crystal & space group & system & functional & result & measured \\
\hline
KMo4O12 & Cmm2 & - & r2SCAN+rVV10 & theoretical density 3.90 g/cm^3; signed distance to the hull of all other phases (positive above) 20 meV atom⁻¹; cohesive energy of the solid 5.63 eV per atom; total DOS at the Fermi energy 0.08 per eV per atom & - \\
KCo3CrO8 & Cm & - & r²SCAN & theoretical density 5.10 g/cm^3; signed distance to the hull of all other phases (positive above) 38 meV atom⁻¹; cohesive energy of the solid 4.76 eV per atom; total DOS at the Fermi energy 0.21 per eV per atom & - \\
Co$_2$OCl$_2$ & Fddd & - & r2SCAN+U+rVV10 & largest atomic magnetic moment 2.50 μB; μ$_{0M}$ 0.00 T; energy by which FM order is favored over the best competing order -56 meV per magnetic atom & - \\
HgIBr & Cmc21 & - & optB86b-vdW & theoretical density 6.30 g/cm^3; signed distance to the hull of all other phases (positive above) 4 meV atom⁻¹ & - \\
CoMnPN3 & Cm & - & r2SCAN+rVV10 & theoretical density 4.93 g/cm^3; signed distance to the hull of all other phases (positive above) 8 meV atom⁻¹; cohesive energy of the solid 4.90 eV per atom & - \\
PaPtSi & P3m1 & - & r²SCAN & ΔH$_f$ -1.06 eV per atom & - \\
cubic potassium bromoplatinate & - & - & r²SCAN & shear modulus of elasticity 8 GPa; Young's modulus 20 GPa & - \\
Mn$_5$O$_8$ & C2/m & - & r2SCAN+U & energy by which FM order is favored over the best competing order 6 meV per magnetic atom & - \\
GaMoF$_4$ & I4$_1$md & - & a study of an altermagnet's splitting in HSE06 (with r2SCAN+U's k-mesh correction) & average altermagnetic spin splitting (HSE06) 0.039 eV & - \\
RbCoCl3 & Pm-3m & transition: Néel & r2SCAN+U+rVV10 fit to orders & mean-field T_N from exchange constants fitted to magnetic orderings 302 K; θ$_{CW}$ (fit to energies of magnetic configurations) -366 K; magnon bandwidth from energy mapping 52 meV; spin-wave velocity (total-energy mapping) 22.4 km s⁻¹ & - \\
CsWOF$_5$ & Imm2 & - & HSE06+D3 & ΔH$_f$ -2.73 eV per atom & - \\
Rb$_3$Pd$_4$F$_{12}$ & P4/mmm & - & GGA-PBEsol & theoretical density 5.12 g/cm^3; total DOS at the Fermi energy 0.17 per eV per atom & - \\
CsTi2Cl7 & P2/c & - & r2SCAN+U+rVV10 & theoretical density 3.06 g/cm^3; signed distance to the hull of all other phases (positive above) -18 meV atom⁻¹ & - \\
NaOs$_2$P$_2$ & I4/mmm & - & r2SCAN+rVV10 & magnetic moment 0.00 μ_B/atom & - \\
Cs$_4$Au$_3$PH$_2$ & Amm2 & - & r2SCAN+rVV10 & ΔH$_f$ -0.35 eV per atom & - \\
LaGa$_2$H & P$\bar{6}$m2 & - & r²SCAN & theoretical density 6.51 g/cm^3; cohesive energy of the solid 3.68 eV per atom; total DOS at the Fermi energy 0.058 per eV per atom & - \\
LaIrBH & P4/nmm & - & r²SCAN & magnetic moment 0.00 μ_B/atom & - \\
barium dihydride (BaH$_2$) & P4$_2$/mnm & - & HSE & calculated minimum direct band gap 2.95 eV & - \\
Co$_2$Mn$_3$O$_8$ & C2/m & - & r2SCAN+U & magnetic moment 0.23 μ_B/atom & - \\
iron monosulfide (FeS) & R3m & - & r2SCAN+rVV10 & largest atomic magnetic moment 3.27 μB; μ$_{0M}$ 0.00 T; absolute value of the spin polarization at E$_F$ 0.0 %; energy by which FM order is favored over the best competing order -153 meV per magnetic atom & FeS (hexagonal): ordered moment = 4 μB (for Fe, neutron diffraction) \\
Na$_3$La$_5$Sb$_6$ & R3 & - & r2SCAN+rVV10 & magnetic moment 0.00 μ_B/atom & - \\
TiCo$_2$Sn$_2$ & P$\bar{3}$m1 & - & r²SCAN & magnetic moment 0.00 μ_B/atom & - \\
RbGd$_2$F$_7$ & C2/m & - & GGA-PBE & largest atomic magnetic moment 6.83 μB; μ$_{0M}$ 0.00 T; energy by which FM order is favored over the best competing order 0.0 meV per magnetic atom & - \\
Co$_6$PdPt & P$\bar{6}$m2 & - & r²SCAN & largest atomic magnetic moment 2.05 μB; μ$_{0M}$ 1.46 T; absolute value of the spin polarization at E$_F$ 38 %; energy by which FM order is favored over the best competing order 97 meV per magnetic atom & - \\